formula; space group; system; method; remark; result
LaAgIn5; P4/mmm; -2.25% biaxial strain parallel to (001), zero out-of-plane strain; HSE06; -; "total energy per atom referenced to zero strain 10.38 meV/atom; mean in-plane stress σ∥ (positive = tensile) -2.993 GPa"
Ruddlesden–Popper Sr3Ti2O7; -; -4.5% biaxial strain parallel to (110), zero out-of-plane strain; PBEsol; -; CBM effective mass 0.53 mₑ
Ca2SrUO6; R-3; -; PBEsol; doubtful; directionally averaged hole effective mass (harmonic mean) 2.175 mₑ
CaNi2Ga; P6_3/mmc; lattice fixed to that of LaNi2Ga; PBEsol; -; calculated bandgap 0.00 eV
FeIr8; I4/mmm; +3% biaxial strain parallel to (001), zero out-of-plane strain; PBEsol; -; "electronic density of states near the Fermi level (within about 0.2 eV) 1.021 states/eV per atom; degree of spin polarisation around EF 12.68 %; largest atomic spin magnetic moment 2.479 Bohr magnetons; total energy per atom referenced to zero strain 57.53 meV/atom; mean in-plane stress σ∥ (positive = tensile) 20.56 GPa"
Fr4MgP2; R-3m; -; PBEsol; doubtful: the gap is so narrow that the bands may be crossed or inverted; calculated bandgap 0.13 eV
Na2AlVO4; P2/m; -; PBEsol; not the ground state; calculated bandgap 0.00 eV
TiMoAlC; P-3m1; -; r2SCAN; -; electronic density of states near the Fermi level (within about 0.2 eV) 0.286 states/eV per atom